formula	symmetry	case	functional	remark	result
H4MnO2Cl2	C2/m	-	rev-vdW-DF2	not the ground state	magnetic moment 0.56 μB per atom
V2MoGe6	C222	-	LDA+SOC	-	density of states within about 0.2 eV of the Fermi level 0.536 states/eV per atom
GaAl5P4As2	P3m1	In_{Ga}, 1 in 4	PBEsol	-	calculated widest gap near the Fermi level 0.907 eV; calculated gap between filled and empty levels 0.907 eV
BaLaCuSe3	Pnma	Ca substituting for La, 1 in 8	HSE06	doubtful: it includes the strain energy of another functional's geometry	substitution energy 2.37 eV
ZnSeF	C2	(100) slab, 6.8 Å film	PBEsol	-	surface energy 0.18 J/m²
Al6As5Sb	Pmm2	V_{Al}^{×} (site 3 of 4), 72-atom cell, from the pure elements	PET-OMat-S (machine-learned potential)	-	formation energy 3.58 eV
Hf6CoPt	Pm-3	-	PBEsol	-	volume 18.5 Å³ per atom
ordered W0.5Mo0.5S0.5Se1.5	Pmm2	P_{S}, 1 in 8	mBEEF	doubtful	net spin moment of the cell 0.258 μB; largest spin moment on one atom 0.039 μB
La2Pt3Al4Sn	P-4m2	neutral Al vacancy (site 3 of 3), 30-atom cell	optPBE-vdW	-	density of states within about 0.4 eV of the Fermi level 0.636 states/eV per atom
Sc6BiSe3	P21/m	(010) surface, 5.8 Å film	HSE06	-	density of states within about 0.2 eV of the Fermi level 0.555 states/eV per atom
BaPdZnSb2	Cmme	P_{Sb} (4-fold site), 1 in 12	PBEsol	-	substitution energy 0.22 eV
Ga3P2As	Cc	(010) slab, 5.8 Å film	r2SCAN	-	electron affinity 4.88 eV